Bi₆O₈S in R-3 by HSE06 → theoretical max. energy gap near E_F 2.967 eV, theoretical energy of the lowest unoccupied state relative to the highest occupied state 2.967 eV
ZrNbNO3 in P21, neutral O vacancy (next to 1 Nb and 2 Zr), 24-atom cell, from the pure elements by r²SCAN → ΔE_f 5.71 eV